Calculated properties

alpha-Al2O3 (space group R-3c), Os on Al's site, charge +1, spin 1, about C1 symmetry, nucleus: O with 3 Al at 1.87 to 2.04 Å and 1 Os at 1.94 Å, 1.94 Å from the atom with the most spin / hybrid DFT (HSE06) (remark: not fully relaxed) / isotropic ¹⁷O hyperfine coupling a -3.65 MHz / axial ¹⁷O hyperfine coupling b (A∥ = a + 2b) 5.78 MHz / net spin on the atom (in its Voronoi cell) 0.139 electrons / net s spin on the atom (in its PAW sphere) 0.001 electrons / net p spin on the atom (in its PAW sphere) 0.083 electrons
baddeleyite-type HfO2, N-Li pair (N_O–Li_i), charge +1, spin 1/2, on the O site with 3 Hf at a mean 2.08 Å, about C1 symmetry, nucleus: O with 3 Hf at 2.03 to 2.16 Å, 2.86 Å from the atom with the most spin / r²SCAN on HSE06 geometries (remark: this charge is never the stable one; in a test radical the isotropic part was over 25% off the all-electron value) / isotropic ¹⁷O hyperfine coupling a -9.20 MHz / axial ¹⁷O hyperfine coupling b (A∥ = a + 2b) -4.41 MHz